formula & case & method & remark & result \\
\hline
N dangling bond backed by two Si, with the N replaced by O, near the interface of Si$_3$N$_4$ on polar Al$_{0.25}$Ga$_{0.75}$N & interface 2 between Al$_{0.25}$Ga$_{0.75}$N (N face, (000-1)) and amorphous Si$_3$N$_4$, 1.8 Å into the Si$_3$N$_4$ & HSE06 hybrid DFT & one site in one model; the defect moves or rebonds away from this site; this method missed its lab check & transition level above valence band of Al0.25Ga0.75N (0/-2) 3.71 eV \\
Al$_2$O$_3$/Al$_{0.25}$Ga$_{0.75}$N(0001) interface with a nearby aluminum vacancy & 0.8 Å into Al$_{0.25}$Ga$_{0.75}$N from interface 1, Ga-face Al$_{0.25}$Ga$_{0.75}$N (0001) / Al$_2$O$_3$, mixed 3 N, 1 O coordination & HISS & one site in one model; the defect moves or rebonds away from this site; includes a wider rearrangement of the stack; not converged with the cell's size; the same calculation in HSE06 missed its lab check & transition level above valence band of Al0.25Ga0.75N (+4/+3) 0.84 eV; transition level above valence band of Al0.25Ga0.75N (+3/+2) 1.64 eV \\